Crystal	System	Method	Remark	Ru 3d5/2 XPS peak position on a Fermi-referenced binding-energy scale calibrated with one measured line [eV]	Ru 3d5/2 binding energy shift relative to the substrate peak [eV]
0.25 ML O(hcp)/Ru(0001)-(2×2)	surface Ru atom (bonded to O and 9 Ru, and to Hf of the adsorbate; 1.3 Å below the adsorbate-free surface's top heavy atom) beside intact adsorbed Hf(OMe)4, 0.99 nm⁻² coverage	RPBE ΔSCF on r²SCAN+rVV10 geometries	its lab check passed, but had no case like this	279.81	-0.19